a single Cu adatom on one layer of pseudomorphic Ni on Cu(100)
functional: transition-state theory on PBEsol
remark: not checked against measurements; the added element's arrangement is assumed
rate per path of hopping in the easiest direction (25 °C): 4.0 s⁻¹
rate per path of hopping in the easiest direction (100 °C): 1000 s⁻¹
rate per path of hopping in the easiest direction (250 °C): 580000 s⁻¹
rate per path of hopping in the easiest direction (400 °C): 1.9e+07 s⁻¹